Calculated properties

formula  symmetry  system  theory  remark  result  experiment
La3Zn2Ga  #123  lithium at the zinc position, 1 in every 8 substituted  r2SCAN+SOC  doubtful  energy of substitution 0.6 eV  -
wollastonite-type calcium metagermanate  -  -  DFT (LDA)  doubtful: it includes the strain energy of another functional's geometry  E_f -2.6 eV atom⁻¹  formation enthalpy = -1285.3 kJ/mol, or -2.6642 eV/atom (triclinic, 298 K)
IrRhZnGa  #216  -  DFT-HSE06  -  average DOS within approximately ±0.4 eV of the Fermi level 0.203 states/eV per atom; G_Hill 107.1 GPa; Hill Young's modulus E_H 277.2 GPa; C11 347.5 GPa; C12 162.7 GPa; C44 118.2 GPa  -
ordered BaSe0.5Te0.5  #123  (110) slab, 10.1 Å thick film  DFT-PBEsol  -  calculated direct gap E_g,dir 1.666 eV  -